Crystal, Symmetry, Case, Functional, Remark, Defect formation enthalpy ΔHf [eV]
BiSb₃SeTe₅, "Cm, No. 8", "neutral tellurium vacancy (site 4 of 5), 30-atom cell, μi = μi(pure element)", optB88-vdW, doubtful: it includes the strain energy of another functional's geometry, 1.55
ordered Ge₀.₅Si₀.₅O₂, "P2₁/c, No. 14", "neutral silicon vacancy, 36-atom cell, μi = μi(pure element)", PBEsol, -, 14.64